bixbyite In2O3 (Ia-3), Tc on In's site, charge +3, spin 1/2, on the In site with 6 O at a mean 2.19 Å, about C2 symmetry, nucleus: In with 6 O at 2.10 to 2.39 Å, 3.92 Å from the atom with the most spin, mean of 2 alike; PBEsol on HSE06 geometries (remark: the isotropic part lacks core polarization); Fermi contact hyperfine parameter a of ¹¹⁵In 17.6 MHz; anisotropic ¹¹⁵In hyperfine interaction constant b (A∥ = a + 2b) 0.84 MHz
non-crystalline In–Ga–Zn oxide with [In]:[Ga]:[Zn] = 2:3:1, O atom (bonded to 2 In, 1 Ga and 1 Zn; 3.05 Å from the defect) at an O vacancy (charge 0; the missing O was bonded to 2 In and 1 Ga; nearest metals Ga at 1.5 Å, In at 2.4 Å, In at 2.5 Å, Zn at 2.9 Å and Ga at 2.9 Å); HSE06 on r²SCAN geometries (remark: such values missed their lab check; a learned potential made the glass); NQCC C_Q for ¹⁷O -2.19 MHz